Computed values

We ran scalar-relativistic r²SCAN on an isolated pair of neutral Ti and Sb atoms (lowest electronic state found, the interaction energy over the bare nuclei's repulsion) (remark: not checked against measurements) and found that its φ(r = 0.6 Å) is 0.0390, its φ(r = 0.7 Å) is 0.0264, its φ(r = 0.8 Å) is 0.0188 and its φ(r = 0.9 Å) is 0.0139.

We ran RPBE//rev-vdW-DF2 on the conversion of Al(CH<sub>3</sub>CH(CH<sub>2</sub>)CH<sub>3</sub>)Cl<sub>2</sub>(ad) to Al(CH<sub>3</sub>CH(CH<sub>2</sub>)CH<sub>3</sub>)Cl(ad) + Cl(ad) on the mixed Al/Ir termination of IrAl(110) (remark: this method puts whole depositions too far uphill) and found that its reaction energy E<sub>rxn</sub>, non-interacting separate adsorbates is 0.02 eV.

We ran scalar-relativistic r²SCAN on a two-atom system of uncharged Mg and Cr in free space (interaction energy as a fraction of the bare internuclear repulsion, lowest state identified) (remark: not checked against measurements) and found that its φ(r = 0.45 Å) is 0.0902, its φ(r = 0.5 Å) is 0.0733, its φ(r = 0.6 Å) is 0.0510, its φ(r = 0.7 Å) is 0.0378, its φ(r = 0.8 Å) is 0.0287 and its φ(r = 0.9 Å) is 0.0214.

We ran PBE0-D4//rev-vdW-DF2 on solid C8H12GeO8 (SMILES CC(=O)[O][Ge]([O]C(C)=O)([O]C(C)=O)[O]C(C)=O) (molecular solid, space group: P-421c, formula units per primitive cell: 2, packing: hypothetical, from the Si analog) (remark: the same calculation in rev-vdW-DF2 missed its lab check on differences between like compounds; melting and decomposition are ignored) and found that its decimal logarithm of the saturated vapour pressure in Pa at 25 °C is -4.1, its decimal logarithm of the saturated vapour pressure in Pa at 100 °C is -0.1, its decimal logarithm of the saturated vapour pressure in Pa at 150 °C is 1.8, its decimal logarithm of the saturated vapour pressure in Pa at 200 °C is 3.2 and its sublimation point at 1 Torr is 434 K.

We ran ωB97M-V//r²SCAN+rVV10 on the reaction O-H* + Mo(C6H6)2 → O-Mo(C6H6)(C6H6·H)* on methylated amorphous SiO<sub>2</sub> as a model for SiOCH, with 2.8 Si–CH<sub>3</sub> nm⁻² and 1.4 OH nm⁻² (1.45 nm² supercell) (remark: r2SCAN+rVV10 missed its lab check on barriers; a lower path may exist; one patch of a glass that a learned potential made; the slab may have a lower form) and found that its activation energy from the adsorbed state is 1.81 eV.

We ran CCSD(T)//ωB97X-D3(BJ) on the gas-phase electron-impact dissociative ionization e + AlF<sub>3</sub>(CO) → AlF<sub>2</sub>(CO)⁺ + F + 2e (remark: not checked against measurements) and found that its 0 K thermochemical limit for the reaction is 14.28 eV.

When a free-standing 2.41 nm thick (0001) film of WC (tungsten carbide) (P-6m2) (17 atomic planes, top and bottom surfaces terminated by tungsten) is calculated with RPBE on rescaled r²SCAN geometries, the g(E<sub>F</sub>), electronic density of states per atom at the Fermi level is 0.177 states/(eV atom).

When NO* on Ir(211) is calculated with r²SCAN+rVV10//rev-vdW-DF2 (remark: the same calculation in rev-vdW-DF2 missed its lab check), the surface binding energy of the adsorbate, E<sub>b</sub> (negative if bound) is -3.02 eV and the energy of formation from NH<sub>3</sub>(g), H<sub>2</sub>O(g) and H<sub>2</sub>(g) is 1.44 eV.